Computed values

Fe6NiGaN2 (Fm-3m, #225), neutral nickel vacancy defect (VNi), pure-element reservoirs, 40-atom supercell; PET-OMat-S (machine-learned potential); defect formation energy 1.25 eV
SrLaCu2As2 (P-3m1, #164), neutral xenon interstitial (Xe_i), pure-element reservoirs, 24-atom supercell; r2SCAN; defect formation energy 7.08 eV
Mg2IrAl3 (P6_3/mmc, #194), neutral iridium on the aluminum site (IrAl), pure-element reservoirs, 36-atom supercell; r2SCAN; defect formation energy -0.94 eV
In4Ga2As3Sb3 (Pm, #6), neutral gallium on the antimony site (GaSb) (next to 4 In), pure-element reservoirs, 24-atom supercell; HSE06 (remark: doubtful: it includes the strain energy of another functional's geometry); defect formation energy 1.30 eV
Zr6NbMoC8 (C2/m), neutral C vacancy (site 2 of 4), 48-atom cell, from the pure elements; PET-MAD-S 1.6 (machine-learned potential); defect formation energy 0.94 eV
Ti2Co2Cu2GaAl (P-4m2, #115), neutral titanium vacancy defect (VTi) (site 1 of 2), pure-element reservoirs, 32-atom supercell; PBEsol; defect formation energy 1.49 eV
Sc2HfSiO7 (Cm), neutral O vacancy (site 5 of 5), 44-atom cell, from the pure elements; r2SCAN; defect formation energy 6.77 eV
Ba3LaRu2O9 (P63/mmc), neutral Ru interstitial, 30-atom cell, from the pure elements; PET-OMat-S (machine-learned potential); defect formation energy 3.51 eV
Ga2B5N6As (Cm, #8), neutral nitrogen vacancy defect (VN) (site 5 of 6), pure-element reservoirs, 42-atom supercell; HSE06 (remark: doubtful: it includes the strain energy of another functional's geometry); defect formation energy 3.28 eV
Hf6TiC5N2 (Cm, #8), neutral hafnium vacancy defect (VHf) (site 1 of 6), pure-element reservoirs, 42-atom supercell; N12 (remark: doubtful: it includes the strain energy of another functional's geometry); defect formation energy 8.61 eV
Mg2AuAg (P4/mmm), neutral Au-on-Ag antisite, 32-atom cell, from the pure elements; r2SCAN; defect formation energy -0.83 eV
BaMgS2O8 (R-3, #148), neutral sulfur vacancy defect (VS), pure-element reservoirs, 48-atom supercell; HSE06 (remark: doubtful: it includes the strain energy of another functional's geometry); defect formation energy 14.75 eV
Pt2BiSb (P-6m2, #187), neutral bismuth vacancy defect (VBi), pure-element reservoirs, 32-atom supercell; PET-MAD-S 1.6 (machine-learned potential); defect formation energy 1.91 eV
Sr2CaNbO6 (P2_1/c, #14), neutral oxygen vacancy defect (VO) (site 2 of 3), pure-element reservoirs, 40-atom supercell; SevenNet-0 (machine-learned potential); defect formation energy -0.99 eV
MgGa12 (Im-3), neutral Ga interstitial, 26-atom cell, Mg-rich; OFR2 (remark: doubtful: it includes the strain energy of another functional's geometry); defect formation energy 0.46 eV
Nb14WZn (P4/mmm, #123), neutral niobium vacancy defect (VNb) (site 4 of 5), pure-element reservoirs, 32-atom supercell; PBEsol; defect formation energy 3.31 eV
Fe6GaGe (P-6m2, #187), neutral nitrogen interstitial (N_i), pure-element reservoirs, 24-atom supercell; MS-B86bl (remark: doubtful: it includes the strain energy of another functional's geometry); defect formation energy 0.57 eV
NaBa2Ta3O9 (P-3m1), neutral B interstitial, 30-atom cell, from the pure elements; r2SCAN; defect formation energy 3.88 eV
RbVN2 (Fd-3m, #227), neutral vanadium vacancy defect (Va_V), pure-element reservoirs, 32-atom supercell; r2SCAN; defect formation energy 12.14 eV
famatinite-type In0.25Ga0.75P, neutral indium vacancy defect (VIn), pure-element reservoirs, 32-atom supercell; PET-OMat-S (machine-learned potential); defect formation energy 3.84 eV
Y2H2BrI3 (P3m1, #156), neutral yttrium vacancy defect (VY) (site 1 of 2), pure-element reservoirs, 32-atom supercell; PET-OMat-S (machine-learned potential) (remark: doubtful: it includes the strain energy of another functional's geometry); defect formation energy 8.06 eV
Ca5NbN4F2 (Amm2, #38), neutral fluorine vacancy defect (VF), pure-element reservoirs, 36-atom supercell; PBEsol; defect formation energy 5.38 eV
Ga2Al4N5P (P3m1, #156), neutral interstitial nitrogen (N_i), pure-element reservoirs, 36-atom supercell; vdW-DF2 (remark: doubtful: it includes the strain energy of another functional's geometry); defect formation energy 0.23 eV
NbRu2Pt (P4/mmm, #123), neutral platinum vacancy defect (VPt), pure-element reservoirs, 32-atom supercell; r2SCAN; defect formation energy 3.92 eV
LaScCu4 (P6/mmm, #191), neutral hydrogen interstitial (H_i), pure-element reservoirs, 24-atom supercell; PBEsol; defect formation energy -0.42 eV
MgLaPt (P31m, #157), neutral magnesium vacancy defect (VMg), pure-element reservoirs, 27-atom supercell; PBEsol; defect formation energy 1.43 eV
LiRuBi2O6 (P2_1/c, #14), neutral oxygen vacancy defect (VO) (4-fold site), pure-element reservoirs, 40-atom supercell; r2SCAN+D3(BJ)-ATM (remark: not the ground state); defect formation energy 3.20 eV
In4Se3S (Imm2), neutral In interstitial, 32-atom cell, from the pure elements; optB88-vdW (remark: doubtful: it includes the strain energy of another functional's geometry); defect formation energy 1.75 eV
Fe2Pt3Ni3 (Pmmm, #47), neutral nickel on the iron site (NiFe), pure-element reservoirs, 32-atom supercell; r2SCAN; defect formation energy 0.69 eV
Zr2TiS6 (P-3m1, #164), neutral zirconium vacancy defect (VZr), pure-element reservoirs, 36-atom supercell; r2SCAN+D3(BJ); defect formation energy 10.13 eV
PbSn2ZnS4 (Cm, #8), neutral tin vacancy defect (VSn) (3-fold site), pure-element reservoirs, 32-atom supercell; PET-OMAD-S (machine-learned potential); defect formation energy 1.58 eV
Ba3Mg2Cu2Sb4 (P-3m1, #164), neutral antimony vacancy defect (VSb) (4-fold site), pure-element reservoirs, 44-atom supercell; MACE-MPA-0 (machine-learned potential); defect formation energy 2.69 eV